Relaxed structures from a DFT study of Y on Pt's site at the 1/2⟨110⟩ 60° dislocation in Pt (Fm-3m)

They can include metastable forms and reference structures, such as a clean host or a free molecule. Learned potentials proposed many of the starting structures, and made any amorphous part.

The defect in the dipole's cell (Pt629Y), relaxed in PBEsol with the first 423 atoms held:
630
Lattice="42.2779 0 -0.6929 1.1936 27.1104 0.6847 0 0 8.3149" pbc="T T T"
Pt 19.886 1.14 -0.294
Pt 40.86 10.074 -0.264
Pt 42.398 12.442 -0.335
Pt 14.929 1.365 -0.198
Pt 28.166 5.28 -0.194
Pt 23.306 5.441 -0.23
Pt 25.012 7.633 -0.173
Pt 39.349 7.726 -0.17
Pt 36.134 9.88 -0.16
Pt 37.696 12.225 -0.211
Pt 41.211 3.319 -0.053
Pt 33.006 5.25 -0.098
Pt 37.839 5.403 -0.083
Pt 29.799 7.508 -0.136
Pt 34.577 7.553 -0.115
Pt 31.403 9.778 -0.118
Pt 26.667 9.852 -0.117
Pt 39.685 1.034 0.012
Pt 23.578 12.271 -0.046
Pt 20.491 14.74 0.061
Pt 6.497 8.136 0.16
Pt 19.104 19.406 0.208
Pt 3.283 10.302 0.276
Pt 1.832 7.935 0.397
Pt 19.376 26.111 0.375
Pt 3.902 3.552 0.641
Pt 0.425 5.613 0.55
Pt 2.385 1.282 0.67
Pt 5.384 5.79 0.67
Pt 7.409 1.505 0.841
Pt 42.799 23.824 0.782
Pt 17.409 1.259 1.143
Pt 40.049 12.33 1.115
Pt 41.607 14.702 1.062
Pt 12.444 1.446 1.191
Pt 19.124 3.394 1.151
Pt 9.064 3.68 1.159
Pt 30.59 5.237 1.244
Pt 25.738 5.352 1.16
Pt 20.866 5.542 1.173
Pt 15.929 5.752 1.247
Pt 27.405 7.556 1.227
Pt 22.625 7.728 1.214
Pt 41.734 7.829 1.162
Pt 38.498 9.97 1.181
Pt 14.135 3.605 1.255
Pt 35.419 5.313 1.308
Pt 40.266 5.507 1.277
Pt 10.762 5.854 1.346
Pt 32.19 7.507 1.269
Pt 36.963 7.631 1.253
Pt 17.899 7.949 1.26
Pt 13.284 8.148 1.343
Pt 29.034 9.793 1.27
Pt 33.769 9.811 1.255
Pt 24.306 9.941 1.27
Pt 19.616 10.17 1.302
Pt 42.171 1.156 1.377
Pt 38.747 3.204 1.353
Pt 8.763 8.133 1.436
Pt 14.958 10.408 1.369
Pt 21.236 12.392 1.36
Pt 16.558 12.638 1.411
Pt 2.049 26.11 1.411
Pt 7.009 26.345 1.436
Pt 10.299 10.499 1.458
Pt 11.866 12.784 1.473
Pt 18.149 14.861 1.467
Pt 13.451 15.044 1.499
Pt 8.742 15.061 1.545
Pt 19.773 17.083 1.526
Pt 15.062 17.283 1.539
Pt 10.327 17.362 1.539
Pt 7.154 19.589 1.536
Pt 3.893 21.74 1.505
Pt 8.726 21.892 1.52
Pt 5.439 24.047 1.453
Pt 5.625 10.413 1.583
Pt 7.17 12.741 1.56
Pt 4.032 14.919 1.631
Pt 5.595 17.263 1.58
Pt 2.381 19.417 1.591
Pt 16.719 19.502 1.596
Pt 11.931 19.631 1.558
Pt 13.566 21.857 1.617
Pt 10.327 24.161 1.561
Pt 4.186 8.041 1.68
Pt 0.937 10.184 1.742
Pt 2.468 12.557 1.679
Pt 0.869 17.07 1.684
Pt 18.426 21.693 1.653
Pt 20.14 23.853 1.695
Pt 15.229 24.049 1.711
Pt 11.971 26.372 1.709
Pt 16.908 26.219 1.792
Pt 2.878 5.714 1.933
Pt 1.406 3.435 2.005
Pt 4.893 1.414 2.082
Pt 41.839 25.987 2.124
Pt 6.46 3.672 2.175
Pt 42.273 19.314 2.337
Pt 42.398 12.442 2.437
Pt 19.886 1.14 2.478
Pt 9.943 1.492 2.474
Pt 21.594 3.28 2.498
Pt 23.306 5.441 2.541
Pt 40.859 10.074 2.507
Pt 14.929 1.365 2.573
Pt 16.637 3.508 2.587
Pt 28.166 5.28 2.577
Pt 18.411 5.65 2.59
Pt 8.079 5.824 2.644
Pt 29.799 7.508 2.636
Pt 25.012 7.633 2.599
Pt 39.349 7.726 2.602
Pt 20.252 7.835 2.617
Pt 36.134 9.88 2.612
Pt 37.696 12.225 2.561
Pt 41.211 3.319 2.719
Pt 11.615 3.668 2.662
Pt 33.006 5.25 2.674
Pt 37.839 5.403 2.688
Pt 13.394 5.828 2.683
Pt 34.577 7.553 2.657
Pt 15.576 8.061 2.684
Pt 31.403 9.778 2.654
Pt 26.667 9.852 2.654
Pt 21.955 10.049 2.667
Pt 17.285 10.295 2.717
Pt 23.578 12.271 2.726
Pt 39.685 1.034 2.783
Pt 11.017 8.177 2.773
Pt 12.629 10.482 2.798
Pt 18.898 12.518 2.77
Pt 14.214 12.732 2.826
Pt 20.491 14.74 2.833
Pt 2.986 23.939 2.84
Pt 4.534 26.236 2.789
Pt 6.497 8.136 2.932
Pt 7.97 10.47 2.898
Pt 9.519 12.784 2.899
Pt 15.803 14.967 2.87
Pt 11.096 15.078 2.904
Pt 17.423 17.193 2.923
Pt 7.96 17.331 2.938
Pt 12.695 17.344 2.923
Pt 4.767 19.512 2.939
Pt 9.541 19.634 2.925
Pt 1.466 21.637 2.916
Pt 6.312 21.83 2.886
Pt 11.142 21.902 2.95
Pt 7.883 24.131 2.87
Pt 9.486 26.403 2.935
Pt 3.283 10.302 3.048
Pt 4.817 12.664 3.001
Pt 6.387 15.004 2.968
Pt 3.231 17.173 3.01
Pt 19.104 19.406 2.98
Pt 14.325 19.58 2.967
Pt 15.994 21.783 3.035
Pt 12.779 24.121 3.044
Pt 1.679 14.814 3.077
Pt 17.681 23.958 3.103
Pt 19.376 26.111 3.147
Pt 1.832 7.935 3.169
Pt 14.443 26.308 3.173
Pt 0.425 5.613 3.322
Pt 2.385 1.282 3.441
Pt 3.902 3.552 3.412
Pt 5.385 5.79 3.442
Pt 7.409 1.505 3.613
Pt 42.799 23.824 3.553
Pt 41.607 14.702 3.833
Pt 17.409 1.259 3.915
Pt 19.124 3.394 3.923
Pt 9.064 3.68 3.931
Pt 25.738 5.352 3.931
Pt 20.866 5.543 3.944
Pt 41.734 7.829 3.933
Pt 40.049 12.33 3.886
Pt 12.444 1.446 3.963
Pt 14.135 3.605 4.027
Pt 30.59 5.237 4.016
Pt 40.266 5.507 4.048
Pt 15.929 5.752 4.018
Pt 32.19 7.507 4.04
Pt 27.405 7.556 3.998
Pt 36.963 7.631 4.025
Pt 22.625 7.728 3.986
Pt 17.9 7.949 4.032
Pt 29.034 9.793 4.042
Pt 33.769 9.811 4.026
Pt 24.306 9.941 4.042
Pt 38.498 9.97 3.953
Pt 42.171 1.156 4.149
Pt 38.747 3.204 4.125
Pt 35.419 5.313 4.079
Pt 10.763 5.854 4.118
Pt 13.284 8.148 4.114
Pt 19.616 10.17 4.074
Pt 14.958 10.408 4.14
Pt 21.236 12.392 4.132
Pt 8.763 8.133 4.208
Pt 10.299 10.499 4.23
Pt 16.558 12.638 4.183
Pt 11.866 12.784 4.245
Pt 18.149 14.861 4.239
Pt 5.439 24.047 4.225
Pt 2.049 26.11 4.182
Pt 7.009 26.345 4.208
Pt 7.17 12.741 4.331
Pt 13.451 15.044 4.271
Pt 8.742 15.061 4.316
Pt 19.773 17.083 4.298
Pt 15.062 17.283 4.311
Pt 10.327 17.362 4.311
Pt 7.153 19.589 4.308
Pt 11.931 19.631 4.33
Pt 3.893 21.74 4.277
Pt 8.726 21.892 4.292
Pt 10.327 24.161 4.332
Pt 5.625 10.413 4.355
Pt 2.468 12.557 4.45
Pt 4.032 14.919 4.403
Pt 5.595 17.263 4.352
Pt 2.381 19.417 4.362
Pt 16.719 19.502 4.367
Pt 18.426 21.693 4.425
Pt 13.566 21.857 4.389
Pt 4.186 8.041 4.452
Pt 0.937 10.184 4.514
Pt 0.869 17.07 4.456
Pt 20.14 23.853 4.467
Pt 15.229 24.049 4.482
Pt 11.971 26.372 4.48
Pt 16.908 26.219 4.564
Pt 2.878 5.714 4.705
Pt 1.406 3.435 4.777
Pt 4.894 1.414 4.854
Pt 6.46 3.672 4.947
Pt 41.839 25.987 4.895
Pt 42.273 19.314 5.109
Pt 19.886 1.14 5.25
Pt 9.943 1.492 5.246
Pt 42.398 12.442 5.208
Pt 14.929 1.365 5.345
Pt 21.594 3.28 5.27
Pt 28.166 5.28 5.349
Pt 23.306 5.441 5.313
Pt 40.859 10.074 5.279
Pt 37.696 12.225 5.332
Pt 16.638 3.508 5.359
Pt 11.615 3.668 5.433
Pt 33.006 5.25 5.445
Pt 18.412 5.65 5.362
Pt 8.079 5.824 5.416
Pt 29.799 7.508 5.408
Pt 25.012 7.633 5.37
Pt 34.577 7.553 5.428
Pt 39.349 7.726 5.373
Pt 20.252 7.835 5.389
Pt 31.403 9.778 5.425
Pt 26.667 9.852 5.426
Pt 36.134 9.88 5.384
Pt 21.955 10.049 5.439
Pt 41.211 3.319 5.491
Pt 37.839 5.403 5.46
Pt 13.394 5.828 5.455
Pt 15.576 8.061 5.456
Pt 11.017 8.177 5.545
Pt 17.285 10.295 5.489
Pt 23.578 12.271 5.498
Pt 18.898 12.518 5.542
Pt 39.685 1.034 5.555
Pt 12.629 10.482 5.569
Pt 14.214 12.732 5.597
Pt 20.491 14.74 5.604
Pt 15.803 14.967 5.641
Pt 2.986 23.939 5.612
Pt 7.883 24.131 5.642
Pt 4.534 26.236 5.56
Pt 6.497 8.136 5.703
Pt 7.97 10.47 5.67
Pt 9.519 12.784 5.67
Pt 6.387 15.004 5.739
Pt 11.096 15.078 5.675
Pt 17.423 17.193 5.695
Pt 7.96 17.331 5.71
Pt 12.695 17.344 5.695
Pt 4.767 19.512 5.711
Pt 9.541 19.634 5.697
Pt 14.325 19.58 5.739
Pt 1.465 21.637 5.688
Pt 6.312 21.83 5.658
Pt 11.142 21.902 5.722
Pt 9.486 26.403 5.706
Pt 3.283 10.302 5.819
Pt 4.817 12.664 5.772
Pt 1.679 14.814 5.848
Pt 3.231 17.173 5.782
Pt 19.104 19.406 5.751
Pt 15.994 21.783 5.807
Pt 12.779 24.121 5.815
Pt 1.832 7.935 5.94
Pt 17.68 23.958 5.875
Pt 19.376 26.111 5.919
Pt 14.443 26.308 5.944
Pt 0.425 5.613 6.093
Pt 2.385 1.282 6.213
Pt 3.902 3.552 6.184
Pt 5.385 5.79 6.213
Pt 42.799 23.824 6.325
Pt 7.409 1.505 6.384
Pt 41.607 14.702 6.605
Pt 17.409 1.259 6.687
Pt 12.444 1.446 6.735
Pt 19.124 3.394 6.695
Pt 9.064 3.68 6.702
Pt 25.738 5.352 6.703
Pt 20.866 5.543 6.716
Pt 41.734 7.829 6.705
Pt 38.498 9.97 6.725
Pt 40.049 12.33 6.658
Pt 14.135 3.605 6.798
Pt 30.59 5.237 6.788
Pt 40.266 5.507 6.82
Pt 15.929 5.752 6.79
Pt 32.19 7.507 6.812
Pt 27.405 7.556 6.77
Pt 36.963 7.631 6.797
Pt 22.625 7.728 6.758
Pt 17.9 7.949 6.803
Pt 29.034 9.793 6.814
Pt 33.769 9.811 6.798
Pt 24.306 9.941 6.814
Pt 19.616 10.17 6.846
Pt 42.171 1.156 6.921
Pt 38.747 3.204 6.897
Pt 35.419 5.313 6.851
Pt 10.762 5.854 6.889
Pt 13.284 8.148 6.886
Pt 14.958 10.408 6.912
Pt 21.236 12.392 6.904
Pt 8.763 8.133 6.98
Pt 10.299 10.499 7.002
Pt 16.558 12.638 6.954
Pt 11.866 12.784 7.017
Pt 18.149 14.861 7.011
Pt 13.451 15.044 7.042
Pt 3.893 21.74 7.048
Pt 5.439 24.047 6.996
Pt 2.049 26.11 6.954
Pt 7.009 26.345 6.979
Pt 5.625 10.413 7.126
Pt 7.17 12.741 7.103
Pt 8.742 15.061 7.088
Pt 19.773 17.083 7.07
Pt 5.595 17.263 7.123
Pt 15.062 17.283 7.083
Pt 10.327 17.362 7.083
Pt 2.381 19.417 7.134
Pt 16.719 19.502 7.139
Pt 7.153 19.589 7.08
Pt 11.931 19.631 7.101
Pt 8.726 21.892 7.063
Pt 10.327 24.161 7.104
Pt 4.186 8.041 7.224
Pt 2.468 12.557 7.222
Pt 4.032 14.919 7.174
Pt 0.869 17.07 7.227
Pt 18.426 21.693 7.196
Pt 13.566 21.857 7.16
Pt 20.14 23.853 7.239
Pt 0.937 10.184 7.286
Pt 15.229 24.049 7.254
Pt 16.908 26.219 7.336
Pt 11.971 26.372 7.252
Pt 1.406 3.435 7.549
Pt 2.878 5.714 7.477
Pt 4.893 1.414 7.625
Pt 6.46 3.672 7.718
Pt 41.839 25.987 7.667
Pt 42.273 19.314 7.88
Pt 9.943 1.492 8.018
Pt 21.594 3.28 8.042
Pt 16.637 3.508 8.131
Pt 18.411 5.65 8.134
Pt 11.615 3.668 8.205
Pt 8.079 5.824 8.187
Pt 13.393 5.828 8.227
Pt 20.252 7.835 8.16
Pt 15.576 8.061 8.227
Pt 21.955 10.049 8.211
Pt 11.017 8.177 8.317
Pt 17.285 10.295 8.261
Pt 12.629 10.482 8.341
Pt 18.898 12.518 8.314
Pt 4.533 26.236 8.332
Pt 7.97 10.47 8.442
Pt 14.214 12.732 8.369
Pt 9.519 12.784 8.442
Pt 15.803 14.967 8.413
Pt 11.096 15.078 8.447
Pt 6.312 21.83 8.429
Pt 2.986 23.939 8.384
Pt 7.883 24.131 8.414
Pt 4.817 12.664 8.544
Pt 6.387 15.004 8.511
Pt 17.423 17.193 8.467
Pt 7.96 17.331 8.482
Pt 12.695 17.344 8.467
Pt 4.767 19.512 8.483
Pt 9.541 19.634 8.468
Pt 14.325 19.58 8.511
Pt 1.465 21.637 8.46
Pt 11.142 21.902 8.493
Pt 9.485 26.403 8.478
Pt 1.679 14.814 8.62
Pt 3.231 17.173 8.554
Pt 15.994 21.783 8.578
Pt 17.68 23.958 8.647
Pt 12.779 24.121 8.587
Pt 14.443 26.308 8.716
Pt 24.822 0.929 -0.368
Pt 29.775 0.766 -0.274
Pt 26.503 3.095 -0.285
Pt 39.261 14.587 -0.259
Pt 31.41 2.98 -0.136
Pt 28.272 12.09 -0.077
Pt 32.991 12.07 -0.123
Pt 29.861 14.335 -0.051
Pt 34.567 14.399 -0.14
Pt 34.755 0.828 -0.017
Pt 36.298 3.102 -0.032
Pt 25.167 14.5 0.011
Pt 31.444 16.596 -0.041
Pt 32.976 18.992 -0.033
Pt 26.771 16.74 0.054
Pt 22.114 16.961 0.119
Pt 28.472 19.005 0.08
Y 31.077 21.234 0.076
Pt 23.835 19.185 0.161
Pt 25.812 21.399 0.178
Pt 20.866 21.591 0.249
Pt 27.604 23.559 0.184
Pt 32.752 23.495 0.282
Pt 22.611 23.745 0.27
Pt 29.301 25.711 0.25
Pt 24.326 25.884 0.28
Pt 34.394 25.693 0.594
Pt 36.361 21.362 0.737
Pt 39.356 25.868 0.75
Pt 37.843 23.602 0.773
Pt 41.307 21.532 0.869
Pt 27.291 0.85 1.025
Pt 22.355 1.026 1.046
Pt 39.901 19.209 1.02
Pt 24.048 3.182 1.09
Pt 38.447 16.845 1.142
Pt 28.96 3.019 1.159
Pt 35.345 12.138 1.224
Pt 36.915 14.482 1.19
Pt 32.258 0.748 1.266
Pt 33.852 3.018 1.325
Pt 30.63 12.05 1.29
Pt 25.921 12.168 1.324
Pt 32.219 14.326 1.291
Pt 33.767 16.661 1.293
Pt 35.236 19.01 1.255
Pt 37.207 0.911 1.407
Pt 27.508 14.402 1.367
Pt 22.829 14.614 1.423
Pt 29.097 16.63 1.392
Pt 24.445 16.842 1.475
Pt 30.706 18.853 1.455
Pt 26.162 19.086 1.506
Pt 28.329 21.334 1.525
Pt 21.476 19.295 1.573
Pt 33.702 21.316 1.624
Pt 23.316 21.486 1.597
Pt 30.135 23.494 1.551
Pt 25.097 23.64 1.607
Pt 26.807 25.793 1.626
Pt 31.815 25.651 1.733
Pt 21.847 25.996 1.714
Pt 35.273 23.487 2.017
Pt 36.847 25.736 2.112
Pt 38.848 21.434 2.249
Pt 40.325 23.711 2.184
Pt 24.815 0.929 2.401
Pt 40.793 16.958 2.447
Pt 29.766 0.767 2.501
Pt 26.501 3.097 2.486
Pt 39.261 14.588 2.512
Pt 37.544 19.109 2.507
Pt 31.408 2.978 2.638
Pt 32.991 12.065 2.648
Pt 34.567 14.393 2.632
Pt 36.108 16.736 2.607
Pt 36.292 3.095 2.742
Pt 28.271 12.089 2.695
Pt 29.859 14.327 2.72
Pt 31.452 16.564 2.743
Pt 32.965 18.997 2.745
Pt 34.715 0.794 2.757
Pt 25.168 14.501 2.783
Pt 26.772 16.734 2.824
Pt 22.114 16.96 2.89
Pt 28.445 18.991 2.853
Pt 23.825 19.181 2.929
Pt 30.865 21.24 2.873
Pt 25.742 21.387 2.947
Pt 27.582 23.555 2.943
Pt 20.855 21.588 3.017
Pt 32.619 23.424 3.045
Pt 22.601 23.741 3.038
Pt 29.274 25.737 3.028
Pt 24.317 25.882 3.05
Pt 34.297 25.625 3.361
Pt 36.328 21.36 3.512
Pt 37.814 23.589 3.547
Pt 39.336 25.86 3.522
Pt 41.307 21.532 3.636
Pt 27.271 0.866 3.798
Pt 22.353 1.025 3.818
Pt 39.903 19.206 3.786
Pt 28.959 3.021 3.931
Pt 24.048 3.181 3.863
Pt 38.448 16.843 3.913
Pt 32.234 0.723 4.038
Pt 35.346 12.136 3.997
Pt 36.915 14.483 3.962
Pt 35.225 19.022 4.031
Pt 33.844 3.006 4.095
Pt 30.628 12.044 4.062
Pt 25.922 12.169 4.096
Pt 32.223 14.308 4.066
Pt 27.51 14.403 4.139
Pt 33.775 16.664 4.06
Pt 37.186 0.902 4.174
Pt 22.83 14.614 4.195
Pt 29.102 16.636 4.166
Pt 24.445 16.842 4.247
Pt 30.723 18.898 4.188
Pt 26.15 19.078 4.279
Pt 21.471 19.29 4.346
Pt 28.201 21.309 4.279
Pt 30.054 23.471 4.31
Pt 33.569 21.301 4.374
Pt 23.27 21.478 4.372
Pt 25.064 23.632 4.377
Pt 26.781 25.787 4.395
Pt 31.761 25.62 4.51
Pt 21.843 25.995 4.486
Pt 35.209 23.442 4.794
Pt 36.799 25.712 4.876
Pt 38.878 21.432 5.011
Pt 40.329 23.715 4.951
Pt 24.815 0.927 5.177
Pt 40.793 16.958 5.22
Pt 29.759 0.764 5.272
Pt 26.5 3.097 5.26
Pt 39.262 14.587 5.284
Pt 37.554 19.101 5.267
Pt 31.406 2.974 5.409
Pt 32.992 12.066 5.422
Pt 34.568 14.394 5.403
Pt 36.109 16.738 5.378
Pt 34.711 0.79 5.525
Pt 36.289 3.095 5.509
Pt 28.272 12.09 5.467
Pt 29.86 14.33 5.49
Pt 31.452 16.571 5.487
Pt 32.967 18.991 5.535
Pt 25.168 14.502 5.555
Pt 26.773 16.736 5.597
Pt 28.448 18.992 5.624
Pt 30.701 21.221 5.615
Pt 22.114 16.961 5.663
Pt 23.824 19.181 5.706
Pt 25.719 21.381 5.714
Pt 27.551 23.547 5.714
Pt 20.852 21.588 5.795
Pt 32.564 23.375 5.839
Pt 22.598 23.74 5.815
Pt 29.247 25.745 5.77
Pt 24.315 25.881 5.823
Pt 34.284 25.609 6.129
Pt 36.431 21.356 6.273
Pt 37.85 23.606 6.306
Pt 39.347 25.869 6.286
Pt 41.313 21.532 6.411
Pt 27.288 0.846 6.577
Pt 22.355 1.025 6.59
Pt 24.048 3.182 6.635
Pt 39.902 19.208 6.561
Pt 28.958 3.019 6.703
Pt 36.915 14.483 6.734
Pt 38.448 16.843 6.686
Pt 32.249 0.732 6.805
Pt 30.63 12.05 6.834
Pt 35.345 12.138 6.769
Pt 32.218 14.327 6.839
Pt 33.769 16.659 6.829
Pt 35.247 19.02 6.79
Pt 37.212 0.918 6.942
Pt 33.848 3.013 6.863
Pt 25.922 12.169 6.868
Pt 27.508 14.402 6.912
Pt 29.096 16.629 6.94
Pt 30.716 18.849 6.925
Pt 22.829 14.615 6.966
Pt 24.447 16.843 7.019
Pt 26.162 19.087 7.056
Pt 21.476 19.295 7.12
Pt 28.265 21.328 7.065
Pt 33.785 21.328 7.14
Pt 30.047 23.495 7.083
Pt 23.307 21.485 7.151
Pt 25.087 23.637 7.153
Pt 26.798 25.789 7.172
Pt 31.781 25.629 7.272
Pt 21.846 25.996 7.259
Pt 35.324 23.498 7.55
Pt 36.865 25.75 7.642
Pt 40.333 23.713 7.726
Pt 38.869 21.433 7.796
Pt 40.793 16.959 7.991
Pt 37.551 19.104 8.048
Pt 36.107 16.737 8.15
